{"formula": "RaZnCm₂S₅", "sg": "I4/mcm", "xc": "DFT (r2SCAN)", "distance to the convex hull [meV atom⁻¹]": 24, "atomization energy per atom [eV per atom]": 4.81, "mass density [g/cm³]": 7.44, "net magnetic moment [μB per formula unit]": 0.00, "energy of formation including the spin-orbit interaction [eV per atom]": -1.985}